DFT results

compound  space group  system  method  result  measured
Re2Os2N  P63/mmc  -  r²SCAN  shear modulus 236 GPa; Young's modulus 595 GPa  -
CsCO  I4/mmm  -  r²SCAN  calculated band gap 2.98 eV  -
Cs2TcBr4Cl  P4/mmm  -  r2SCAN+rVV10  magnetisation 0.00 T; size of the spin polarisation at Fermi level 0.0 %  -
K2SnAs2  Ibam  -  r²SCAN  volume 33.9 Å³ per atom  -
KCo3O4  Pmn21  -  r2SCAN+U  calculated band gap 1.27 eV  -
CoTaTe  P4/nmm  -  r2SCAN+rVV10  formation energy 0.04 eV per atom  -
Ni4BeBH2  I422  -  r²SCAN  formation energy -0.16 eV per atom  -
YZr3N5  Cm  -  r²SCAN  magnetic moment 0.00 μB per atom  -
GdNiRhSi2  I-4m2  -  r2SCAN+rVV10  magnetic moment 1.59 μB per atom  -
KLaO2  R-3m  -  r²SCAN  density 4.69 g/cm³; energy above competing phases -126 meV/atom; cohesive energy 5.48 eV/atom  density 4.72 g/cm³ (α-NaFeO2 type, X-ray density)
AlCrO3  R3c  double counting: following, kelvin: 600  PBEsol+DMFT at 600 K  magnetic ions' share of the states at the poorer edge of the gap by DMFT, taken as 0 if there is no gap or a wide band sets it 83 %; mean lasting moment of the Cr atoms by DMFT 2.9 μB  -
AgUVO6  P21/c  -  r2SCAN+U  density 6.25 g/cm³; energy above competing phases -3 meV/atom  -
PbCrO(BO3)  Pnma  -  r²SCAN  formation energy -2.21 eV per atom  -
MgTi2H7  R-3m  -  GGA-PBE  volume 6.8 Å³ per atom  -
GdZn2  Imma  -  r2SCAN+rVV10  volume 19.8 Å³ per atom  -
SrSn2P2  P-3m1  -  r²SCAN  volume 28.0 Å³ per atom  -